Simulation summary

* F-terminated amorphous Al2O3 (7.2 F nm⁻²), surface F atom (bonded to Al; 0.3 Å above the adsorbate-free surface's top heavy atom) beside intact adsorbed aniline, areal coverage of 0.90 per square nanometer: r2SCAN on r2SCAN+rVV10 geometries (remark: one small patch, and a learned potential made the glass; the surface is metastable, as it has a lower form; a bond of the surface opens) net Bader charge of the fluorine atom in the ground state -0.86 e, Bader charge of F with the core hole (hole charge included) 0.00 e
* alpha-quartz SiO2 (P3221), Os on Si's site, net spin 2 μB at charge 0 and 3 μB at charge -1, in a metastable form at charge 0: r2SCAN (remark: such barriers missed their lab check, and real ones can be far lower) classical electron-capture energy barrier from the crossing of the configuration-coordinate curves, initial charge 0 0.33 eV, Marcus barrier for electron capture in charge state 0 0.36 eV, Marcus barrier for hole capture in charge state -1 1.08 eV
* a Ga vacancy with added 2 H near the interface of amorphous Al2O3 on amorphous InGa3Zn2O8, 2.2 Å into the amorphous InGa3Zn2O8 from interface 1: HSE06 (remark: one site in one model; includes a wider rearrangement of the stack; not checked against measurements) E_b (positive = bound) vs. 2 isolated interstitial H atoms 5.5 Å into a-InGa3Zn2O8, E_F at midgap of a-InGa3Zn2O8 0.25 eV
* zincblende Ge0.5Si0.5, Al_{Ge}, modeled as ordered, q = -1 defects at 1E20/cm³, no phonon scattering by electrons or holes: PBEsol (partly with r2SCAN force constants) + T-matrix and Boltzmann transport (remark: the same calculation in r2SCAN missed its lab check on dopants that give free carriers; the real, disordered material conducts heat much less well) mean phonon-defect scattering rate at 0.5 THz (mass perturbation only) 0.0047 ns⁻¹, mean phonon-defect scattering rate at 1 THz (mass perturbation only) 0.076 ns⁻¹, mean phonon-defect scattering rate at 1.5 THz (mass perturbation only) 0.41 ns⁻¹, mean phonon-defect scattering rate at 2 THz (mass perturbation only) 1.7 ns⁻¹, mean phonon-defect scattering rate at 3 THz (mass perturbation only) 20 ns⁻¹, mean phonon-defect scattering rate at 4 THz (mass perturbation only) 49 ns⁻¹
* gas-phase dissociation ZnMeF → ZnF + CH3: r2SCAN-D4//ωB97X-D3(BJ) (remark: not checked against measurements) bond dissociation energy D_0 3.07 eV
* free pair of neutral phosphorus and calcium atoms, lowest-lying state found, measured from the free-atom dissociation limit: scalar-relativistic LDA (remark: not checked against measurements) interatomic potential at 1 Å 77.86 eV, interatomic potential at 1.1 Å 48.83 eV, interatomic potential at 1.2 Å 30.84 eV, interatomic potential at 1.3 Å 19.71 eV, interatomic potential at 1.4 Å 12.75 eV, interatomic potential at 1.5 Å 8.273 eV
* carbon interstitial in the subsurface region of Rh(110), C in its lowest-energy position at depths up to 2.15 Å, 1.6 atoms nm⁻²: BEEF-vdW on rescaled rev-vdW-DF2 geometries (remark: the same calculation in rev-vdW-DF2 missed its lab check on pure metals) energy of absorption of carbon with respect to gaseous CH4 minus 2 H2 (negative when exothermic) 1.78 eV, relative energy (on-surface carbon taken as zero) 0.50 eV
* gas-phase dissociative ionization e⁻ + IrMeF → IrMe⁺ + F + 2 e⁻: PBE0-D3(BJ)//ωB97X-D3(BJ) (remark: not checked against measurements; a ground state's spin is unsure) thermochemical threshold at 0 K 12.24 eV
* rearranged fluorinated m-HfO2(-111) with surface F, after 1.5 O/nm² are each replaced by 2 F, reaction O(surface) + F2(g) → 2 F(surface) + 1/2 O2(g), A = 1.31 nm² per surface cell: rev-vdW-DF2//r2SCAN+rVV10 (remark: not checked against measurements; a rebuilt layer, which a real surface needn't reach) integral reaction energy at this coverage, averaged from zero coverage -4.17 eV
* AlN, V_{Al}, spin state with total moment 2 μB for defect charge -1 and 1 μB for defect charge -2: HISS (remark: such values missed their lab check) photoluminescence linewidth at 0 K for recombination of a conduction-band electron with the defect in charge state -1 0.59 eV, full width at half maximum of the emission band at 0 K for hole capture at charge -2 0.58 eV
* substitutional Ta at a lattice site 2.3 Å below the stepped Mo(321) surface: rev-vdW-DF2 Ta z-coordinate relative to the top atoms of the clean slab (positive towards vacuum) -2.33 Å, deviation of the tantalum atom from the regular lattice position 0.00 Å, distance from the tantalum atom to its nearest molybdenum neighbor 2.61 Å, Bader charge on Ta 0.64 e, maximum host-atom displacement 0.10 Å
* SiH2/NiSi(010) adsorption system, bare substrate, Pnma axes with b < a and b < c, 0.89 intact molecules per nm²: r2SCAN+rVV10 (remark: the thin slab distorts; the surface is metastable, as it has a lower form; at best metastable, as a reacted form is lower in r2SCAN+rVV10; a bond of the surface opens) E_def,surf 1.24 eV, distortion energy of the adsorbate, E_dist,ads 0.17 eV, adsorbate-surface interaction energy relative to the deformed fragments -5.51 eV, ΔE_c,nl on adsorption (nonlocal dispersion term) -0.21 eV, ΔE_ZPE on adsorption 0.14 eV, harmonic wavenumber of the highest-frequency adsorbate mode 2152 cm⁻¹
* wurtzite BeO (P63mc), vacancy of O next to a vacancy of O, in its lowest form at each charge: HSE06 (remark: not checked against measurements) lowest eigenvalue of the elastic dipole tensor in charge state 0 (positive for lattice expansion) -5.7 eV, intermediate eigenvalue of the elastic dipole tensor in charge state 0 (positive for lattice expansion) -5.1 eV, highest principal component of the elastic dipole tensor, P_max (charge state 0, positive for expansion of the host) -5.1 eV
* amorphous indium-gallium oxide (1:2 In:Ga), In atom (neighbours O at 2.06, 2.06, 2.08 and 2.10 Å; nearest metal Ga at 3.09 Å; 3.54 Å from the defect) at an O vacancy (charge +2; the missing O was bonded to 4 In; nearest metals In at 2.0 Å, In at 2.2 Å, In at 2.5 Å, Ga at 3.2 Å and In at 3.5 Å): r2SCAN (remark: such values missed their lab check, which had only other elements; a learned potential made the glass; includes a lasting rearrangement of the glass; the sign means little, as η is near 1) indium-115 quadrupolar coupling C_Q 189 MHz, asymmetry parameter η of the electric field gradient tensor 0.96
* *CH3C(CH2)CH3 → *CH3C(CH)CH3 + *H over Ru(0001): r2SCAN+rVV10//rev-vdW-DF2 (remark: the same calculation in rev-vdW-DF2 missed its lab check) E_a from the adsorbed reactant 0.24 eV, apparent activation barrier, referenced to the gas-phase reactant -1.56 eV
* V_O + 2 N (replacing 2 O beside the vacancy) near the a-InGaZnO4/a-SiO2 interface (model no. 2), 1.2 Å from interface 1 on the amorphous InGaZnO4 side: TASK (remark: one site in one model; the glass itself may hold the carrier; includes a wider rearrangement of the stack; the same calculation in HSE06 missed its lab check) +1/0 CTL referenced to the VBM of amorphous InGaZnO4 0.41 eV
* reaction of YCl3 with SiH4 to form Y(SiH3)Cl2 and HCl in the gas phase: PW6B95-D3(BJ)//ωB97X-D3(BJ) (remark: not checked against measurements; the saddle lies below the separated products) ΔH‡(298 K) relative to separated reactants on the singlet surface 157.4 kJ/mol
* bond scission in a free C2H3 molecule to form CH2 and CH, parent molecule: vinyl radical: PBE0-D3(BJ)//ωB97X-D3(BJ) (remark: not checked against measurements) bond dissociation energy D_0 7.17 eV
* bond scission in a free Ge(SH)4 molecule to form Ge(SH)3 and SH: CCSD(T)//ωB97X-D3(BJ) (remark: not checked against measurements) bond dissociation energy D_0 3.11 eV
* F dopant at the O site of amorphous In-Ga-O with cation ratio In:Ga = 3:1, charge +1, as a fluoride ion, with F bonded to Ga at 1.94 Å, In at 2.26 Å, In at 2.56 Å, In at 2.61 Å: r2SCAN (remark: a learned potential made the glass) maximum harmonic wavenumber ν̃_max of the defect atoms, host held fixed 393 cm⁻¹, atoms-in-molecules (AIM) charge on that fluorine atom -0.81 e
* gas-phase dissociation AlMe(NH3)⁺ → AlMe + NH3⁺: ωB97M-V//ωB97X-D3(BJ) (remark: not checked against measurements) dissociation energy D_0 4.19 eV
* one adsorbed Co atom on an Ag(111) substrate: transition-state theory on PBEsol with r2SCAN+rVV10's prefactor (remark: the same calculation in r2SCAN+rVV10 missed its lab check on barriers; only a scale, as the barrier is under 3 kT) site-to-site jump frequency per path along the easiest direction at 25 °C 1.3e+11 s⁻¹, site-to-site jump frequency per path along the easiest direction at 100 °C 2.3e+11 s⁻¹, site-to-site jump frequency per path along the easiest direction at 250 °C 4.3e+11 s⁻¹, site-to-site jump frequency per path along the easiest direction at 400 °C 6.1e+11 s⁻¹
* hydroxylated rutile SnO2 (110) surface with terminal and bridging OH densities of 4.7 and 4.7 nm⁻² respectively, reaction O-H* + HfCl4 → O-HfCl3* + HCl (first ligand exchange), lateral cell area of 1.29 nm²: rev-vdW-DF2//r2SCAN+rVV10 (remark: not checked against measurements; sensitive to the slab's thickness) overall reaction energy, from separated reactants to separated products -0.49 eV, E(adsorbed products) − E(separated reactants), before desorption -0.86 eV, desorption energy of the gas-phase product 0.37 eV
* freestanding anatase-phase (I41/amd) TiO2 nanosheet with (112) faces and 6 cation layers, each surface carrying 1 added H2O per 29 Å²: LDA on r2SCAN+rVV10 geometries (remark: not checked against measurements; these methods wrongly put other TiO2 phases below rutile) E_rel (refs. bulk P42/mnm rutile and free H2O, 0 K) 30.0 meV per cation, ΔE_bulk of the parent crystal vs. rutile (P42/mnm) -35.8 meV per cation